Computed values

## GaS (gallium(II) sulfide) (R-3m, No. 166), freestanding sheet, 2 ML
PET-OMAD-S+D3(BJ) (machine-learned potential) results
cleavage energy E<sub>cl</sub>: 0.46 J/m^2